HfTi₃Ge₂Si₆ [P2, No. 3], 6 GPa / PET-OMAD-S (machine-learned potential) / volume: 14.1 Å³/atom
CuMnSb [I-4m2, No. 119], under biaxial strain of -1% in the (100) plane / MACE-MPA-0 (machine-learned potential) / volume: 18.8 Å³/atom
InAgO [Cmme, No. 67] / DFT-PBEsol / volume: 17.9 Å³/atom
In3Ga3Al2As8 [P3m1], +1.2% biaxial strain in the (0001) plane / PET-OMat-S (machine-learned potential) / volume: 26.4 Å³/atom